Boltzmann equation in PET-MAD, on a structure that the potential relaxed and DFT didn't run on Si₃P₄ [C2/m], temperature: 300 finished: average lattice thermal conductivity at 300 K from the Boltzmann transport equation with a machine-learned potential = 29.68 W/(m K), largest principal value of the lattice thermal conductivity tensor at 300 K (machine learning interatomic potential, phonon BTE) = 59.01 W/(m K), smallest eigenvalue of κ_lat (ML potential, phonon BTE, T = 300 K) = 8.94 W/(m K), κL,max/κL,min at 300 K (MLIP, BTE) = 6.60, mean phonon thermal conductivity κph at 300 K for isotopically pure material (Boltzmann transport, machine-learned force field) = 30.02 W/(m K), avg. phonon linewidth/frequency (300 K, BTE, ML potential) = 0.43 %
Boltzmann equation in PET-MAD, on a structure that the potential relaxed and DFT didn't run on Mg₈HgV₆O₂₄ [I4̄], temperature: 300 finished: average lattice thermal conductivity at 300 K from the Boltzmann transport equation with a machine-learned potential = 3.10 W/(m K), largest principal value of the lattice thermal conductivity tensor at 300 K (machine learning interatomic potential, phonon BTE) = 3.46 W/(m K), smallest eigenvalue of κ_lat (ML potential, phonon BTE, T = 300 K) = 2.37 W/(m K), κL,max/κL,min at 300 K (MLIP, BTE) = 1.46, mean phonon thermal conductivity κph at 300 K for isotopically pure material (Boltzmann transport, machine-learned force field) = 3.11 W/(m K), avg. phonon linewidth/frequency (300 K, BTE, ML potential) = 2.09 %
Boltzmann equation in PET-MAD, on a structure that the potential relaxed and DFT didn't run on ScAlO₃ [Pnma], temperature: 300 finished: average lattice thermal conductivity at 300 K from the Boltzmann transport equation with a machine-learned potential = 11.88 W/(m K), largest principal value of the lattice thermal conductivity tensor at 300 K (machine learning interatomic potential, phonon BTE) = 13.05 W/(m K), smallest eigenvalue of κ_lat (ML potential, phonon BTE, T = 300 K) = 11.11 W/(m K), κL,max/κL,min at 300 K (MLIP, BTE) = 1.17, mean phonon thermal conductivity κph at 300 K for isotopically pure material (Boltzmann transport, machine-learned force field) = 11.89 W/(m K), avg. phonon linewidth/frequency (300 K, BTE, ML potential) = 1.16 %
Boltzmann equation in PET-MAD, on a structure that the potential relaxed and DFT didn't run on MgBe₂Cl₆ [Pbcn], temperature: 300 finished: average lattice thermal conductivity at 300 K from the Boltzmann transport equation with a machine-learned potential = 1.13 W/(m K), largest principal value of the lattice thermal conductivity tensor at 300 K (machine learning interatomic potential, phonon BTE) = 1.51 W/(m K), smallest eigenvalue of κ_lat (ML potential, phonon BTE, T = 300 K) = 0.91 W/(m K), κL,max/κL,min at 300 K (MLIP, BTE) = 1.65, mean phonon thermal conductivity κph at 300 K for isotopically pure material (Boltzmann transport, machine-learned force field) = 1.14 W/(m K), avg. phonon linewidth/frequency (300 K, BTE, ML potential) = 3.76 %
Boltzmann equation in PET-MAD, on a structure that the potential relaxed and DFT didn't run on Be2PdS3 [P-4m2], temperature: 300 finished: average lattice thermal conductivity at 300 K from the Boltzmann transport equation with a machine-learned potential = 40.45 W/(m K), largest principal value of the lattice thermal conductivity tensor at 300 K (machine learning interatomic potential, phonon BTE) = 53.67 W/(m K), smallest eigenvalue of κ_lat (ML potential, phonon BTE, T = 300 K) = 14.03 W/(m K), κL,max/κL,min at 300 K (MLIP, BTE) = 3.83, mean phonon thermal conductivity κph at 300 K for isotopically pure material (Boltzmann transport, machine-learned force field) = 44.39 W/(m K), avg. phonon linewidth/frequency (300 K, BTE, ML potential) = 0.33 %
Boltzmann equation in PET-MAD, on a structure that the potential relaxed and DFT didn't run on VCoSn [F4̄3m], temperature: 300 finished: average lattice thermal conductivity at 300 K from the Boltzmann transport equation with a machine-learned potential = 16.86 W/(m K), largest principal value of the lattice thermal conductivity tensor at 300 K (machine learning interatomic potential, phonon BTE) = 16.86 W/(m K), smallest eigenvalue of κ_lat (ML potential, phonon BTE, T = 300 K) = 16.86 W/(m K), κL,max/κL,min at 300 K (MLIP, BTE) = 1.00, mean phonon thermal conductivity κph at 300 K for isotopically pure material (Boltzmann transport, machine-learned force field) = 17.29 W/(m K), avg. phonon linewidth/frequency (300 K, BTE, ML potential) = 0.75 %
Boltzmann equation in PET-MAD, on a structure that the potential relaxed and DFT didn't run on LiBaSr₄SbTe₄ [P4/nmm], temperature: 300 finished: average lattice thermal conductivity at 300 K from the Boltzmann transport equation with a machine-learned potential = 4.26 W/(m K), largest principal value of the lattice thermal conductivity tensor at 300 K (machine learning interatomic potential, phonon BTE) = 5.03 W/(m K), smallest eigenvalue of κ_lat (ML potential, phonon BTE, T = 300 K) = 2.73 W/(m K), κL,max/κL,min at 300 K (MLIP, BTE) = 1.84, mean phonon thermal conductivity κph at 300 K for isotopically pure material (Boltzmann transport, machine-learned force field) = 4.34 W/(m K), avg. phonon linewidth/frequency (300 K, BTE, ML potential) = 1.29 %
Boltzmann equation in PET-MAD, on a structure that the potential relaxed and DFT didn't run on Sn₁₁GeSe₂₄ [P3̄m1], temperature: 300 finished: average lattice thermal conductivity at 300 K from the Boltzmann transport equation with a machine-learned potential = 2.88 W/(m K), mean phonon thermal conductivity κph at 300 K for isotopically pure material (Boltzmann transport, machine-learned force field) = 3.00 W/(m K), avg. phonon linewidth/frequency (300 K, BTE, ML potential) = 1.90 %, 4-phonon scattering normalised by total scattering for heat-transporting modes at 300 K (phonon Boltzmann equation, MLFF) = 6.0 %, Λ at κ_cum/κL = 0.5 (MLP-based phonon BTE, 300 K) = 77.9 nm